* Au5Ag2 (R-3m): LDA calculated E_gap 0.00 eV
* In2GaAlN4 (Aem2): GFN1-xTB (tight binding) volume per atom 14.7 Å³ per atom
* ReMoS3Se (P3m1): PBE+D3(BJ) density of states within about 0.2 eV of the Fermi energy 0.489 states/eV per atom, degree of spin polarisation around EF 17.50 %, maximum local spin moment 0.422 μB
* W6AlSiC4 (P-6m2), -2% axial strain in the [1-100] direction: MACE-MPA-0 (machine-learned potential) volume per atom 11.9 Å³ per atom